Calculated properties

Rh2Al5 [P63/mmc]
functional: r2SCAN+D3(BJ)-ATM+SOC
electronic density of states near the Fermi level (within about 0.4 eV): 0.155 states/eV per atom

Co4PdSe8 [I-4m2], neutral Se antisite on the Co site, periodic cell with 26 atoms
functional: HSE06
electronic density of states near the Fermi level (within about 0.4 eV): 0.351 states/eV per atom

Pt2SSe2Te [Cm], substitutional I on the S site (site 1 of 2), substituted fraction x = 1/6
functional: optB88-vdW
electronic density of states near the Fermi level (within about 0.4 eV): 0.284 states/eV per atom

Sr2MgGa3Sn4 [C222], neutral Sn vacancy (site 3 of 3), 30-atom cell
functional: r²SCAN
electronic density of states near the Fermi level (within about 0.4 eV): 0.380 states/eV per atom

TiNb2WAl12 [Cmm2]
functional: r²SCAN
electronic density of states near the Fermi level (within about 0.4 eV): 0.188 states/eV per atom

TiW2NbO8 [Pmmm], neutral W vacancy (site 1 of 2), 36-atom cell
functional: r²SCAN
electronic density of states near the Fermi level (within about 0.4 eV): 0.368 states/eV per atom

CsCu4S3 [P4/mmm], neutral Cu vacancy, 32-atom cell
functional: HSE12s
electronic density of states near the Fermi level (within about 0.4 eV): 0.413 states/eV per atom

Zr3Fe2Si3 [Cmcm], substitutional Sn on the Si site (next to 2 Fe and 7 Zr), substituted fraction x = 1/18
functional: r²SCAN
electronic density of states near the Fermi level (within about 0.4 eV): 0.754 states/eV per atom

ZrTiCSe [P-6m2], neutral N interstitial defect, periodic cell with 32 atoms
functional: HSE06
electronic density of states near the Fermi level (within about 0.4 eV): 0.239 states/eV per atom

AuAgCuIn3 [C2/m]
functional: r2SCAN+SOC
electronic density of states near the Fermi level (within about 0.4 eV): 0.317 states/eV per atom

hexagonal Sb2Te [P-3m1], Lu substituting for Sb (site 1 of 3), 1 in 24
functional: rVV10
electronic density of states near the Fermi level (within about 0.4 eV): 0.269 states/eV per atom

D022 NbAl3 [I4/mmm], V substituting for Al (site 2 of 2), 1 in 27
functional: PBEsol
electronic density of states near the Fermi level (within about 0.4 eV): 0.300 states/eV per atom
spin polarization near EF: 17.37 %
net spin magnetisation per cell: 1.087 Bohr magnetons
largest local magnetic moment (spin contribution): 0.892 Bohr magnetons